r2SCAN+rVV10 with spin–orbit coupling run on F_ad on free-standing ML GaS (remark: the same atoms are lower as another defect; such values missed their lab check) finished: E(+/0) - E_VBM = 1.06 eV, donor ionization energy (+/0) = 1.74 eV, ε(+1/0) − E_vac = -5.43 eV, acceptor ionization energy (0/-) = 1.64 eV, E_CBM - E(0/-) = 1.16 eV, ε(0/-1) − E_vac = -4.85 eV